{"formula": "Ca2TeBr2", "sg": "P-3m1", "xc": "r²SCAN+rVV10", "mean electron mass [electron masses]": 0.56}
{"formula": "Ag4ZrY5", "sg": "P4/mmm", "xc": "r²SCAN", "volume [Å³ per atom]": 24.7}
{"formula": "C10H7Cl2NO", "sg": "P-1", "xc": "r²SCAN+rVV10", "electron density of states mass [m_e]": 9.5, "effective density of conduction states at 300 K [per cm³]": 7.3e+20, "distance to the next conduction band [eV]": 0.13, "hole mass [m_e]": 4.6, "hole density of states mass [m_e]": 5.9, "effective density of valence states at 300 K [per cm³]": 3.6e+20}
{"formula": "PtCa2P", "sg": "Amm2", "xc": "r²SCAN", "absorption of a small sphere in water (400 to 700 nm) [μm²/μm³]": 13, "absorption of a small sphere in water (700 to 1350 nm) [μm²/μm³]": 8.6}
{"formula": "FeNiKF6", "sg": "P312", "xc": "r²SCAN+U shifted to the HSE06 gap", "refractive index at 589 nm (across c)": 1.48, "refractive index at 589 nm (along c)": 1.45}
{"formula": "AgBiZnO4", "sg": "Imma", "xc": "r²SCAN", "electrons per atom (filled shells, Ag 4d)": 9.8, "band centre from the Fermi level (filled shells, Ag 4d) [eV]": -1.55, "electrons per atom (filled shells, Bi 6s)": 1.1, "band centre from the Fermi level (filled shells, Bi 6s) [eV]": -9.80, "electrons per atom (filled shells, Bi 6p)": 1.1, "band centre from the Fermi level (filled shells, Bi 6p) [eV]": -5.00}
{"formula": "Rh6VHf", "sg": "P4/mmm", "xc": "r²SCAN", "interband ε2 (0.5 eV)": 54, "interband ε2 (0.75 eV)": 47, "interband ε2 (1 eV)": 57, "interband ε2 (1.25 eV)": 57, "interband ε2 (1.5 eV)": 67, "interband ε2 (2 eV)": 41}
{"formula": "Sc2GeO5", "sg": "C2/c", "xc": "r²SCAN", "elastic constant (C44) [GPa]": 77.7, "elastic constant (C55) [GPa]": 65.8, "elastic constant (C66) [GPa]": 41.6, "elastic constant (C15) [GPa]": 6.1, "elastic constant (C25) [GPa]": 14.0, "elastic constant (C35) [GPa]": 5.5}